(11-20)-oriented LaTlSSe surface (R3m), 4.3 Å film by GGA-PBEsol → E_vac − E_CBM 2.42 eV
(001)-oriented ullmannite-type IrBiTe surface, 13.0 Å film by HSE12 → E_vac − E_CBM 4.24 eV
(11-20)-oriented KLiMnCl6 surface (P312), 9.3 Å film by HSE (remark: doubtful: the cell's symmetry or starting geometry may have kept it from a lower structure) → E_vac − E_CBM 7.04 eV
ordered Hf0.6Ti0.4S0.8Se1.2, nanosheet by TASK → E_vac − E_CBM 5.26 eV
BiSb3SeTe5 (Cm), sheet, 1 layer by LDA (remark: doubtful) → E_vac − E_CBM 4.34 eV
(110)-oriented BeCN2 surface (I-42d), 8.1 Å film by HSEsol → E_vac − E_CBM 1.52 eV
(11-20)-oriented Y4SnC2Bi surface (P-6m2), 3.6 Å film by HISS (remark: doubtful) → E_vac − E_CBM 2.16 eV
SrMn2F6 (P-31m), (10-11) surface, 3.5 Å film by r2SCAN+rVV10 → E_vac − E_CBM 2.17 eV